DFT (r2SCAN) predicts that HfVGe2 (P4/mmm, #123) (remark: not the ground state; doubtful) has a ΔH_f of -0.2 eV per atom.